First-principles data

| Crystal | Symmetry | Case | Theory | Result |
|---|---|---|---|---|
| CaCrNiAs2 | I-4m2 | parallel spins | PBEsol | net magnetic moment 0.37 μB per atom |
| Be3ZnTe3S | R3m | - | PBEsol | volume 21.3 Å³ per atom |